Task: estimate the LMBJ result for ordered Sc0.5In0.5N [P4mm].
Answer: direction-averaged hole mass m_h (harmonic mean) 0.737 mₑ